First-principles data

[RPBE//rev-vdW-DF2] the reaction RuCl2(CO)3* → RuCl(CO)3* + Cl* on Ru(0001) precovered with 3.9 CH3 per nm², 1.02 nm² cell: apparent activation energy relative to the gas-phase reactant = -1.78 eV, ΔETS relative to the clean surface (gas-phase reference for both) = 0.90 eV